Calculated properties

* ScMnO3 in P63/mmc: DFT (LDA) net spin moment 0.7 μ_B/atom